[GGA-PBEsol] Hf3Zr3Al2C2 [Cm]: formation energy per atom = -0.63 eV per atom
[DFT-LDA] tetragonal ordered Hg0.5Zn0.5Se [#122] (remark: doubtful: it includes the strain energy of another functional's geometry): formation energy per atom = -0.41 eV per atom
[r²SCAN] orthorhombic Cs2PtSSe [#44]: formation energy per atom = -1.09 eV per atom
[vdW-DF-C09] tetragonal ZnCdHg2Te4 [#111] (remark: doubtful: it includes the strain energy of another functional's geometry): formation energy per atom = -0.15 eV per atom
[HSE] tetragonal Pd2AuZn3 [#123]: formation energy per atom = -0.56 eV per atom
[vdW-DF-cx] monoclinic WMo2S5Te [#8], sheet, 1 layer (remark: doubtful: it includes the strain energy of another functional's geometry): formation energy per atom = -0.85 eV per atom
[GGA-PBEsol] orthorhombic Ca6Zn5Ga [#65]: formation energy per atom = -0.25 eV per atom
[PET-MAD-S 1.6 (machine-learned potential)] FrAuSe [Cmcm] (remark: doubtful: it relaxed to a cell whose proportions differ from the given one's by over 8%): formation energy per atom = -0.84 eV per atom
[HSE] hexagonal Sc2HfB6 [#191] (remark: doubtful: it includes the strain energy of another functional's geometry): formation energy per atom = -0.98 eV per atom
[DFT-LDA] tetragonal Sr2Ca2Mg [#139] (remark: doubtful: it includes the strain energy of another functional's geometry): formation energy per atom = 0.02 eV per atom
[MACE-MPA-0+D3(BJ) (machine-learned potential)] monoclinic MgZn7SSe7 [#8]: formation energy per atom = -0.77 eV per atom
[MACE-MPA-0 (machine-learned potential)] RuCo2Ni2Si10 [I4/mmm]: formation energy per atom = -0.42 eV per atom
[r²SCAN] Co3Si7 [Im-3m]: formation energy per atom = -0.24 eV per atom
[r²SCAN] cubic NaRaIrH6 [#216]: formation energy per atom = -0.58 eV per atom
[HSE] ScFe3 [R-3m]: formation energy per atom = -0.05 eV per atom
[PET-OMAD-S (machine-learned potential)] Pd3Tl2S2 [R-3m]: formation energy per atom = -0.39 eV per atom
[HSE] tetragonal ordered Hf0.5Ti0.5Ag [#99] (remark: doubtful: it includes the strain energy of another functional's geometry): formation energy per atom = -0.05 eV per atom
[r²SCAN] Ti3Ir2CuGaAl2 [Amm2]: formation energy per atom = -0.75 eV per atom
[HSE] monoclinic Ba2Ca2Au4BiSb3 [#8] (remark: doubtful: it includes the strain energy of another functional's geometry): formation energy per atom = -0.93 eV per atom
[r²SCAN] wurtzite BP: formation energy per atom = -0.48 eV per atom [measured: BP (cubic, F-43m): formation enthalpy -115.5 kJ/mol, or -0.5985 eV/atom (298 K)]
[vdW-DF-cx] tetragonal TiVGe [#129] (remark: doubtful: it includes the strain energy of another functional's geometry): formation energy per atom = -0.61 eV per atom
[DFT-LDA] Ba3CaW2O6F8 [P1] (remark: doubtful: it includes the strain energy of another functional's geometry): formation energy per atom = -3.67 eV per atom
[PET-OMat-S (machine-learned potential)] monoclinic Fe2Co5Ni2Pd3 [#12]: formation energy per atom = 0.01 eV per atom
[DFT-LDA] tetragonal Ta2Mo [#139] (remark: doubtful: it includes the strain energy of another functional's geometry): formation energy per atom = -0.13 eV per atom